Simulation summary

## cubic Mo3Ga(100) on top of cubic TaC(100)
r2SCAN+rVV10 results
work of separation (WoS): 2.94 J/m²
shortest interatomic distance across the interface: 2.03 Å
contact potential difference V_CPD: 0.348 eV

## mullite-type Bi2Al4O9(010)/rhombohedral CaPtF6(01-12)
r2SCAN+rVV10 with HSE06 band edges results
valence band step from CaPtF6 to Bi2Al4O9: 1.74 eV
conduction band step from CaPtF6 to Bi2Al4O9: 0.958 eV

## hexagonal AlN(10-10)/rhombohedral AlF3(01-12)
r2SCAN+rVV10 with HSE06 band edges results
valence band step from AlF3 to AlN: 4.26 eV
conduction band step from AlF3 to AlN: -0.838 eV

## β-Al1.5In0.25Ga0.25O3/β-(Al0.25Ga0.75)2O3, pseudomorphic on β-(Al0.25Ga0.75)2O3(010)
a dielectric-dependent hybrid+SOC results
remark: this method failed a lab check: barrier for holes
valence band step from β-(Al0.25Ga0.75)2O3 to β-Al1.5In0.25Ga0.25O3: -0.234 eV